First-principles data

r2SCAN+rVV10 shifted to the HSE06 gap gives GaBaSbS4 (space group No. 11) an onset of direct absorption at 1 per μm of 3.17 eV, a calculated onset above band gap of 0.10 eV, an onset of direct absorption at 10 per μm of 3.47 eV, a direct absorption at 589 nm of 0.00 per μm and an efficiency of an ideal solar cell 0.5 μm thick by direct absorption of 2.9 %.

r2SCAN+U predicts that PtNiO2 (space group No. 166) has a shear modulus of 84.8 GPa, a Young's modulus of 223 GPa, a Poisson ratio of 0.31, a density of 11 g/cm³, a hydrostatic bulk modulus of 187 GPa and a universal anisotropy index of 1.1.

r2SCAN gives hexagonal Laves phase Ru2Y a unscreened plasma energy of free electrons of 3.96 eV, a least unscreened plasma energy over polarisations of 3.76 eV, a lowest plasmon of 10.14 eV, a plasmonic quality −ε1/ε2 at 633 nm of 0.22, a sunlight absorbed by an opaque piece of 35 % and a daylight through a 10 nm film of 14 %.

r2SCAN predicts that Eu2ZnAl7 (space group P4mm) has a volume of 20.4 Å³/atom.

r2SCAN gives LiSc3Pa3S8 (space group R-3m) a states at the Fermi level per eV per atom of its element (Sc 3d) of 0.38, a states at the Fermi level per eV per atom of its element (Pa 6d) of 0.17, a states at the Fermi level per eV per atom of its element (Pa 5f) of 0.51 and a states at the Fermi level per eV per atom of its element (S 3p) of 0.015.

r2SCAN gives Ti4C3As (space group P63/mmc) a plasma frequency of 3.33 eV, a rms Fermi velocity of 3.28 ×10⁵ m/s, a resistivity times mean free path of 16.3 ×10⁻¹⁶ Ω m², a lowest plasma frequency of 3.29 eV, a highest plasma frequency of 3.35 eV and a resistivity times mean free path along best axis of 15.9 ×10⁻¹⁶ Ω m².

r2SCAN gives CuTaVS4 (space group Imma) a net magnetic moment of 0.00 μB/atom.

r2SCAN+rVV10 shifted to the HSE06 gap predicts that Cs2TeO3 (space group No. 150) has a refractive index at 589 nm (across c) of 1.81 and a refractive index at 589 nm (along c) of 1.73.

HSE06 gives TiH2Br3 (space group No. 194) a calculated least direct gap of 2.40 eV.

r2SCAN gives NaGaTaP3O12 (space group No. 161) a field gradient Vzz (P) of -3.53 ×10²¹ V/m² and a field gradient's asymmetry (P) of 0.53.

r2SCAN gives Am2CrGa6 (space group Fm-3m) an electrons per atom (filled shells, Am 6d) of 2.3, a band centre from the Fermi level (filled shells, Am 6d) of -2.93 eV, an electrons per atom (filled shells, Am 5f) of 6.6, a band centre from the Fermi level (filled shells, Am 5f) of -0.69 eV, an electrons per atom (filled shells, Cr 3d) of 4.9 and a band centre from the Fermi level (filled shells, Cr 3d) of -1.95 eV.

r2SCAN predicts that GaAu2 (space group No. 11) has a mean Bader charge (Au) of -0.40 e and a mean Bader charge (Ga) of 0.80 e.